r²SCAN with hybrid band edges gives an amorphous Hf$_{0.9}$Mg$_{0.1}$O$_{1.9}$ gate dielectric on InSb (remark: a learned potential made the glass; this method failed its lab check) a conduction band offset (Hf$_{0.9}$Mg$_{0.1}$O$_{1.9}$ relative to InSb) of 3.04 eV and a valence band offset (hole barrier) of 2.935 eV.